Calculated properties

LAK on r²SCAN geometries run on amorphous In-Ga-Zn oxide (In:Ga:Zn = 3:2:1), metal atom (of those within 4 Å) whose 1s level changes most at interstitial H (charge +1) (remark: such values missed their lab check; a learned potential made the glass) finished: magnitude of the ⁷¹Ga quadrupole coupling constant C_Q, averaged over 4 sites where the metal is Ga = 19.2 MHz, min abs(C_Q) of ⁷¹Ga for 4 sites with Ga as that atom = 14.0 MHz, magnitude of the strongest ⁷¹Ga NMR quadrupolar coupling C_Q among 4 such Ga sites = 28.8 MHz, SD (1σ) of absolute ⁷¹Ga C_Q values (4 Ga sites) = 6.6 MHz